{"compound": "rhombohedral Ga4Al3P7", "space_group": "R3m", "system": "(0001) biaxial strain, ε = -1%", "method": "GFN1-xTB (tight binding)", "volume [Å³ per atom]": 21.7}
{"compound": "tetragonal OsTcO6", "space_group": "P4/mmm", "system": "ε_[001] = +1%, uniaxial", "method": "PBEsol", "volume [Å³ per atom]": 13.1}